Calculated properties

IrCl2(H2O)4²⁺ (aq), octahedral, doublet by ωB97M-V/SMD//B3LYP-D4 with no outer waters => Ir IAO atomic charge 1.50 e, average net charge per Cl ligand from IAO population analysis -0.32 e, mean q_IAO per H₂O ligand 0.28 e, partial charge on the most positive H atom from intrinsic atomic orbital analysis 0.468 e, atomic spin population of iridium 0.71
[Ir(OH)2(H2O)4]+ (solvent: water), octahedral, singlet by ωB97M-V/SMD//B3LYP-D4 with no outer waters => Ir IAO atomic charge 1.33 e, mean q_IAO per H₂O ligand 0.20 e, mean q_IAO per OH ligand -0.58 e, partial charge on the most positive H atom from intrinsic atomic orbital analysis 0.445 e